- BaW3Se3 in P6_3/m: vdW-DF-cx (remark: doubtful: it includes the strain energy of another functional's geometry) E_f -0.65 eV per atom